Task: estimate the PET-OMat-S (machine-learned potential) result for AgHg2AlS4 (Ama2).
Answer: average volume per atom 24.5 Å³/atom

Q: What does LDA give for a neutral Pt-on-Cu antisite (site 1 of 2) in PtCu6Zn (P4/mmm) (32-atom cell)?
A: The average DOS within approximately ±0.4 eV of the Fermi level is 0.296 states/eV per atom.

Q: What does HSE06 give for Ti at the Ge position in germanium diselenide (GeSe2) (I-42d) (1/16 substitution)?
A: The calculated largest spacing between adjacent energy levels near the Fermi level is 1.974 eV and the calculated E_gap (HOMO-LUMO) is 1.974 eV.
Experimentally, undoped GeSe2 (amorphous) has an optical gap of 2.2 eV (optical absorption).

Task: estimate the r2SCAN result for Sb at the Te position (site 3 of 4) in Hg2CdTe3 (Pmm2) (16.7% Sb substitution).
Answer: a-axis length 4.563 Å, unit-cell parameter b 13.98 Å, lattice constant c 6.605 Å, ⟨d_NN⟩ (dopant site, 4-fold coordination) 2.773 Å and change in cell volume per atom -0.926 %

Task: estimate the LDA result for a neutral Ga vacancy defect (site 1 of 2) in Ga2HgS2Se2 (P1) (simulation box of 35 atoms).
Answer: net spin magnetization integrated over the cell 1 μ_B and maximum site-projected spin moment 0.474 μ_B

Task: estimate the PBEsol result for a neutral Pu vacancy in PuAl3 (Pm-3m) (32-atom cell) (remark: not the ground state).
Answer: average DOS within approximately ±0.4 eV of the Fermi level 1.484 states/eV per atom, degree of spin polarisation around E_F 64.06 %, net spin magnetization integrated over the cell 38.11 μ_B and maximum site-projected spin moment 4.780 μ_B

Q: What does r2SCAN give for a neutral Y vacancy defect (next to 3 Ge) in AuY8Ge5 (I-4) (28-atom supercell, referenced to the pure elements)?
A: The formation energy E_f is 3.00 eV.

Q: What does r2SCAN give for a neutral Ni-on-Co antisite (next to 7 Co, 1 Mo, 1 Ni and 3 Ta) in Ta2MoCo8Ni (P3m1) (36-atom cell)?
A: The average DOS within approximately ±0.4 eV of the Fermi level is 1.123 states/eV per atom, the degree of spin polarisation around E_F is -22.59 %, the net spin magnetization integrated over the cell is 29.39 μ_B and the maximum site-projected spin moment is 1.585 μ_B.

Q: What does HSE06 give for a neutral Pd vacancy defect (site 1 of 4) in Pd9Y2La (P4/mmm) (simulation box of 24 atoms)?
A: The average DOS within approximately ±0.4 eV of the Fermi level is 0.238 states/eV per atom.

Q: What does WC give for Ba2Mg5Ag5 (Pmmm)?
A: The average volume per atom is 24.2 Å³/atom.

Q: What does PBEsol give for the (010) surface of TaFeGe (Pnma) (3.8 Å film)?
A: The calculated VBM–CBM gap is 0.00 eV.

Task: estimate the r2SCAN result for neutral Ag on the Zr site in AgIrZrSc (F-43m) (simulation box of 32 atoms).
Answer: average DOS within approximately ±0.4 eV of the Fermi level 0.644 states/eV per atom

Q: What does PBEsol give for Mg2Cd3S4Te (R3m)?
A: The incompressibility is 54 GPa.

Task: estimate the MS1 result for YRh2Bi2 (Pmmn).
Answer: average DOS within approximately ±0.4 eV of the Fermi level 0.562 states/eV per atom

Q: What does MACE-MPA-0 (machine-learned potential) give for the ZnRuMnV(110) surface (F-43m) (film thickness 6.2 Å)?
A: The surface energy γ is 1.79 J/m^2.

Q: What does TPSS give for Cs2H4AsPO8 (C2) (remark: doubtful)?
A: The hole effective mass (harmonic mean over directions) is 6.638 m0.

Q: What does BEEF-vdW give for ZrHfSe4I4 (P1)?
A: The average volume per atom is 35.6 Å³/atom.

Task: estimate the HSEsol result for the (101) surface of MnAu4Ag (P4/mmm) (9.4 Å film) (remark: not the ground state).
Answer: work function 4.67 eV

Q: What does r2SCAN give for the (010) surface of BiIn3Se6 (P21/m) (4.1 Å film)?
A: The VBM depth below vacuum is 5.82 eV.

Task: estimate the rev-vdW-DF2 result for the Ga2CuPt4La(11-20) surface (R-3m) (film thickness 8.5 Å).
Answer: calculated VBM–CBM gap 0.00 eV

Q: What does TM give for Hf substituting for Zr (site 2 of 2) in D024 ZrPt3 (P63/mmc) (1 in 8) (remark: doubtful: it includes the strain energy of another functional's geometry)?
A: The substitutional energy is -0.21 eV.

Task: estimate the LDA result for a free-standing 2D crystal of Sn2HfSe6 (R-3) (2-layer-thick film).
Answer: calculated minimum vertical band gap 0.449 eV

Task: estimate the PBEsol result for the (010) surface of Fe9Ge (C2/m) (4.0 Å film).
Answer: work function 4.85 eV

Task: estimate the rev-vdW-DF2 result for I substituting for S (site 1 of 2) in Sn4AsSeS2 (P2/m) (1 in 8).
Answer: average DOS within approximately ±0.4 eV of the Fermi level 0.317 states/eV per atom

Task: estimate the PBEsol result for S at the O position (site 2 of 4) in SnTi3O8 (P2) (1/16 substitution).
Answer: substitutional energy 4.30 eV

Task: estimate the r2SCAN+rVV10 result for a neutral Hf vacancy defect in Al2Co3Hf (P-3m1) (36-atom supercell, referenced to the pure elements) (remark: doubtful: it includes the strain energy of another functional's geometry).
Answer: formation energy E_f 4.77 eV

Q: What does HSE06 give for a neutral N vacancy defect (site 2 of 3) in Al2Ga3ScN6 (P-4m2) (simulation box of 48 atoms)?
A: The calculated E_gap (HOMO-LUMO) is 0.000 eV.

Q: What does rev-vdW-DF2 give for Co substituting for Ge in GeS2 (P42/nmc) (1 in 8) (remark: doubtful)?
A: The substitutional energy is 1.22 eV.

Task: estimate the r2SCAN result for BiSbAsP (P1).
Answer: mean nearest-neighbour (NN) distance of phosphorus for a coordination number of 6 3.003 Å

Q: What does r2SCAN give for the CuRh4Zr5(110) surface (P4/mmm) (film thickness 7.0 Å)?
A: The work function is 3.86 eV.

Q: What does r2SCAN+rVV10 give for Sn2SeSC2N2F2 (Pmn21)?
A: The crystallographic density D_x is 3.667 g cm⁻³, the average nearest-neighbour interatomic distance is 1.698 Å, the a-axis length is 4.294 Å, the unit-cell parameter b is 7.649 Å, the lattice constant c is 12.09 Å and the mean nearest-neighbour (NN) separation for sulfur is 1.611 Å.

Task: estimate the PBEsol result for Nb at the Ti position in a sheet of PtTiSe4 (1/6 substitution).
Answer: work function 4.66 eV